Calculated properties

| Compound | Case | Theory | Shortest Al-Rh distance [Å] | Bader charge of the Al solute [e] | Expansion normal to the boundary, relative to the clean one [Å] |
|---|---|---|---|---|---|
| Al at the Σ11 (113)[1-10] symmetric tilt grain boundary in fcc Rh | substituting for Rh, 2.78 solute atoms per nm² | r2SCAN | 2.49 | 2.09 | -0.01 |